| formula | system | method | remark | barrier for the forward reaction [eV] | reverse barrier [eV] |
|---|---|---|---|---|---|
| dangling bond of Si3≡Si• type near the Si(001)/SiO₂ interface | 0.7 Å into the Si from interface 2, total charge 0, reaction: Si• + H2 → Si-H + H | r2SCAN | one path at one site in one model; the released atom ends up bonded, not free; an end point may not be fully relaxed; more than one step, with one saddle converged; the same calculation in HSE06 missed its lab check | 1.19 | 1.09 |